β-Si₃N₄(0001) at surface densities of 6.0 Cl nm⁻² and 6.0 NH nm⁻², etch step (*N)2(*NH)SiCl + HF(g) + HF(g) → (*N)(*NH)SiClF + *NH + HF(g) (HF breaking the Si-N back bond (to *N), with a second HF as the proton's relay), in-plane cell area of 1.50 nm² by HSE06-D3(BJ)//r2SCAN+rVV10 with a ωB97M-V cluster correction (remark: r2SCAN+rVV10 missed its lab check on barriers; a higher saddle may lie on the way; the saddle covers only a later part of the step) -> activation barrier (from the adsorbed state) 2.16 eV, transition-state energy (relative to the separated reactants) 1.64 eV
α-cristobalite SiO₂(101) with a single-silanol density of 4.9 nm⁻², reaction O-GaEt2* + N2H4 → O-GaEt(NHNH2)* + C2H6 (co-reactant's ligand exchange; following O-H* + GaEt3 → O-GaEt2* + C2H6; the grafted Ga is bonded to one O and one OH of the surface), simulation cell of area 1.63 nm² by r2SCAN+rVV10 (remark: this method missed its lab check on barriers) -> activation barrier (from the adsorbed state) 1.14 eV, transition-state energy (relative to the separated reactants) -0.04 eV, reverse barrier (from the adsorbed products) 0.94 eV
Ge(111), with one H on each top Ge atom, etch step (*Ge)GeH2(OH) + HCl(g) → *GeH + GeH2Cl(OH)(g) (HCl breaking the last Ge-Ge back bond), 1.25 nm² cell by HSE06-D3(BJ)//r2SCAN+rVV10 with a CCSD(T) cluster correction (remark: r2SCAN+rVV10 missed its lab check on barriers) -> activation barrier (from the adsorbed state) 1.89 eV, transition-state energy (relative to the separated reactants) 1.54 eV, reverse barrier (from the adsorbed products) 1.91 eV